Computed values

PBE run on Ga2Al2N3P (space group P3m1, #156) finished: lattice parameter along the a axis = 3.319 Å, cell length c = 11.05 Å, density ρ = 4.196 g/cm³, nearest-neighbor distance averaged over all atoms = 1.999 Å